DFT results

formula & case & method & result \\
\hline
TS2 structure for aqueous-phase Ge–Si scission of Ge(SiH$_{3}$)(OH)F-SiH$_{3}$ (a molecular model of SiGe) by the OH⁻ anion & 3 further explicit waters, etchant at 1 mol/L, associative path; at this point: Ge-Si breaks & B3LYP-D4/C-PCM & germanium–silicon separation along the bond to the leaving group 3.688 Å; modulus of the imaginary frequency ω$_{i}$ 41 cm^-1 \\
ninth transition state in the aqueous oxidation of the Ge-Si bond of Ge(OH)3-SiH3 (a cluster model of SiGe) by peracetic acid with HF & 3 further explicit waters, etchant at 1 mol/L, its parts already together, multistep oxidation; at this point: Ge-O forms, O-O breaks and 3 H transfers & B3LYP-D4/C-PCM & germanium–silicon separation along the bond to the leaving group 3.177 Å; modulus of the imaginary frequency ω$_{i}$ 409 cm^-1; Ge···O distance for the bond being formed 2.375 Å; angle between the forming bond and the leaving-group bond 32 degrees \\